ZnCdMgO3 (space group No. 156) (+1% (0001) biaxial strain) was studied in MACE-MPA-0 (machine-learned potential), where its lowest zone-center optical phonon frequency (negative if imaginary) equals 33.54 cm^-1. trigonal tellurium was studied in PBE+D3(BJ), where its lowest zone-center optical phonon frequency (negative if imaginary) equals 78.91 cm^-1. Within PET-OMat-S (machine-learned potential), CuFeSbAs (space group No. 156) is found to have a lowest zone-center optical phonon frequency (negative if imaginary) of 103.5 cm^-1. ZrMoSe4 (space group No. 187) (-1% (0001) biaxial strain) was studied in GFN1-xTB (tight binding) (remark: doubtful: it relaxed to a cell whose proportions differ from the given one's by over 8%), where its lowest zone-center optical phonon frequency (negative if imaginary) equals 14.14 cm^-1.